Simulation summary

The Au_Zn defect (site 2 of 3) in monoclinic Zn9Sc2Ca in C2/m (1 in 27) was studied in PET-OMat-S (machine-learned potential), where its substitution energy E_sub equals -0.63 eV.
tetragonal Ra2TeH2 in I4/mmm was studied in vdW-DF2, where its bulk modulus equals 27 GPa.
The Pb_Ga defect in orthorhombic GaPd4La in Cmmm (1 in 6) was studied in r2SCAN+SOC (remark: doubtful: it includes the strain energy of another functional's geometry), where its substitution energy E_sub equals 1.29 eV.
Within r2SCAN, Ca3Pd4Bi2 in C2/m is found to have an average DOS within approximately ±0.2 eV of the Fermi level of 0.284 states/eV per atom.